{"compound": "intermetallic TiMo₂Ru", "space_group": "#71", "method": "optB88-vdW", "calculated band-gap energy [eV]": 0.00}
{"compound": "YInGa₂N₄ (yttrium indium gallium nitride)", "space_group": "#156", "method": "DFT-r2SCAN", "electron band mass [m₀]": 0.15}
{"compound": "KAu2PSe4", "space_group": "I222", "system": "at 1.5 GPa", "method": "DFT-HSE06", "longest P–X distance (X = first-shell neighbor) [angstrom]": 2.225, "ΔV/V0 [%]": -8.821}
{"compound": "TiWO₅ (titanium tungsten oxide)", "space_group": "#38", "method": "DFT-r2SCAN", "near-Fermi-level density of states (DOS, window half-width ≈ 0.2 eV) [states/eV per atom]": 0.080}